## gaseous (SiCl3)2O, name: hexachlorodisiloxane
binary-encounter-Bethe (BEB) theory on Hartree-Fock orbitals with an ωB97M-V threshold results
remark: not checked against measurements
energy of the electron-impact ionisation cross-section maximum: 75 eV

## gaseous HNMe2, name: dimethylamine
binary-encounter-Bethe (BEB) theory on Hartree-Fock orbitals with an ωB97M-V threshold results
remark: not checked against measurements
energy of the electron-impact ionisation cross-section maximum: 77 eV